With DD-PBE0 on HSE06 geometries, we obtain for the complex formed by a substitutional In impurity at the Ga site and a substitutional Ca impurity at the Ga site in wurtzite gallium mononitride (charge 0, spin 1/2, about C1 symmetry, nucleus: Ga with 4 N at 1.92 to 1.98 Å, 1.98 Å from the atom with the most spin) an e²qQ/h for ⁶⁹Ga of 24.8 MHz and a ∫(ρ↑ − ρ↓) dV over the atom's Voronoi cell of -0.005 electrons.